Simulation summary

Calculations on NiSr4O5 (R-3m) with r2SCAN+U yield an average volume per atom of 15.2 Å³/atom.